We ran r2SCAN on Ti$_{6}$Fe$_{5}$Cu (Immm) and found that its maximum ρλ over the transport axes is 14.0 ×10⁻¹⁶ Ω m² and its spin polarization of the current is 58 %.

We ran r2SCAN on LaIr3Al5 (Pnma) and found that its maximum ρλ over the transport axes is 49.4 ×10⁻¹⁶ Ω m².

We ran r2SCAN on YRhGe$_{3}$ (P2/m) and found that its maximum ρλ over the transport axes is 27.9 ×10⁻¹⁶ Ω m².

We ran r2SCAN on Ti$_{8}$NiCu$_{3}$ (P4/mmm) and found that its maximum ρλ over the transport axes is 34.2 ×10⁻¹⁶ Ω m².